According to DFT-PBE, K2WBr2Cl4 [I4/mmm] (remark: doubtful: the cell and its end members may not have kept one structure) has an energy of mixing from K2WCl6 and K2WBr6 in the Fm-3m structure of 1.646 meV/atom.

At the DFT-PBE level, K2WBrCl5 [I4mm] (remark: doubtful: the cell and its end members may not have kept one structure) shows an energy of mixing from K2WCl6 and K2WBr6 in the Fm-3m structure of 2.329 meV/atom.

According to DFT-PBEsol, orthorhombic K2WBr3Cl3 [Fmm2] (remark: doubtful: it includes the strain energy of another functional's geometry) has an energy of mixing from K2WCl6 and K2WBr6 in the Fm-3m structure of 4.251 meV/atom.